a regular Si-O bond near the interface of SiO2 on the polar faces of 4H-SiC (model 3), 0.2 Å into the amorphous SiO2 from interface 1, the Si face, (0001), of 4H-SiC against SiO2, total charge 0, reaction: Si-O + H2O → Si-OH + H-O
functional: r2SCAN+rVV10
remark: one path at one site in one model; a route with other bond changes is lower; HSE06 and r2SCAN have different tops; not checked against measurements
forward activation energy: 1.89 eV
E$_{TS}$ − E$_{FS}$: 2.05 eV